Crystal; Symmetry; Method; Remark; Result
cubic Laves phase Cr2Nb; -; HISS; without LO-TO splitting; highest-frequency Γ mode without LO–TO splitting 419 cm⁻¹
Cs2O8S2Sr; R-3m; DFT (r2SCAN); -; "wavenumber of the lowest-lying optical phonon at the Brillouin zone centre (negative if imaginary) -51.98 cm⁻¹; mean clamped-ion dielectric constant 2.576; long-wavelength refractive index n∞ averaged over polarisation directions 1.605; refractive index difference ne − no -0.011"